| Compound | Space group | experiment | Functional | Result |
|---|---|---|---|---|
| Fe1 Rb1 S4 U2 | Cmcm, no. 63 | - | r2SCAN meta-GGA | magnetic moment 0.4 μB/atom |
| NpH4I5 | P1 | - | r2SCAN+rVV10 | formation energy -0.5 eV/atom |
| As2 S3 | R-3m, no. 166 | As2 S3 (amorphous): refractive index 2.41 (at 5300 nm), refractive index 2.4 (fiber glass) | r2SCAN+rVV10 shifted to the HSE06 gap | refractive index at 589 nm (across c) 6.10; refractive index at 589 nm (along c) 4.93 |
| Ba2 Bi1 Ca1 O6 | R-3, no. 148 | - | r2SCAN meta-GGA | field gradient Vzz (Ba) 3.79 ×10²¹ V/m²; field gradient's asymmetry (Ba) 0.00; quadrupole coupling size (Ba) 21.6 MHz; highest NQR line (Ba) 10.8 MHz; field gradient Vzz (Ca) 0.76 ×10²¹ V/m²; field gradient's asymmetry (Ca) 0.00 |